DFT results

Formula, Space group, Functional, Result
PrCd, Pm-3m, r²SCAN, bare plasma frequency ω_pl 4.06 eV; root mean square (RMS) electron velocity on the Fermi surface 4.57 ×10⁵ m/s; resistivity–mean free path product (ρλ) 15.0 ×10⁻¹⁶ Ω m²; spin polarization P of the electric current -25 %
Ca2Ba2Sb2F, "I4/mmm, #139", r2SCAN+rVV10, "bare plasma frequency ω_pl 1.34 eV; root mean square (RMS) electron velocity on the Fermi surface 1.95 ×10⁵ m/s; resistivity–mean free path product (ρλ) 63.9 ×10⁻¹⁶ Ω m²; smallest intraband plasma frequency 1.11 eV; ω_p,max 1.44 eV; product of resistivity and electron mean free path along the most favourable axis 57.5 ×10⁻¹⁶ Ω m²"
ordered MgIn0.8Al0.2, "P4/mmm, #123", r²SCAN, "bare plasma frequency ω_pl 8.82 eV; root mean square (RMS) electron velocity on the Fermi surface 13.2 ×10⁵ m/s; resistivity–mean free path product (ρλ) 8.79 ×10⁻¹⁶ Ω m²; smallest intraband plasma frequency 8.78 eV; ω_p,max 8.91 eV; product of resistivity and electron mean free path along the most favourable axis 8.60 ×10⁻¹⁶ Ω m²"
TiVTe4, C2/m, r2SCAN+rVV10, "bare plasma frequency ω_pl 2.24 eV; root mean square (RMS) electron velocity on the Fermi surface 3.37 ×10⁵ m/s; resistivity–mean free path product (ρλ) 39.6 ×10⁻¹⁶ Ω m²; smallest intraband plasma frequency 1.49 eV; ω_p,max 2.64 eV; product of resistivity and electron mean free path along the most favourable axis 28.7 ×10⁻¹⁶ Ω m²"
IrRuLa6, "R-3, #148", r²SCAN, "bare plasma frequency ω_pl 2.30 eV; root mean square (RMS) electron velocity on the Fermi surface 2.84 ×10⁵ m/s; resistivity–mean free path product (ρλ) 28.5 ×10⁻¹⁶ Ω m²; smallest intraband plasma frequency 2.22 eV; ω_p,max 2.46 eV; product of resistivity and electron mean free path along the most favourable axis 24.9 ×10⁻¹⁶ Ω m²"
Pt8IrFe2, "C2/m, #12", r²SCAN, "bare plasma frequency ω_pl 3.59 eV; root mean square (RMS) electron velocity on the Fermi surface 2.83 ×10⁵ m/s; resistivity–mean free path product (ρλ) 12.5 ×10⁻¹⁶ Ω m²; smallest intraband plasma frequency 2.89 eV; ω_p,max 3.97 eV; product of resistivity and electron mean free path along the most favourable axis 9.94 ×10⁻¹⁶ Ω m²"
ScTiRu2, P4/mmm, r²SCAN, "bare plasma frequency ω_pl 5.90 eV; root mean square (RMS) electron velocity on the Fermi surface 6.91 ×10⁵ m/s; resistivity–mean free path product (ρλ) 10.6 ×10⁻¹⁶ Ω m²; smallest intraband plasma frequency 5.74 eV; ω_p,max 5.97 eV; product of resistivity and electron mean free path along the most favourable axis 10.1 ×10⁻¹⁶ Ω m²"
SnSc4N2S, "P-6m2, #187", r²SCAN, "bare plasma frequency ω_pl 3.44 eV; root mean square (RMS) electron velocity on the Fermi surface 4.49 ×10⁵ m/s; resistivity–mean free path product (ρλ) 19.2 ×10⁻¹⁶ Ω m²; smallest intraband plasma frequency 1.06 eV; ω_p,max 4.14 eV; product of resistivity and electron mean free path along the most favourable axis 13.3 ×10⁻¹⁶ Ω m²"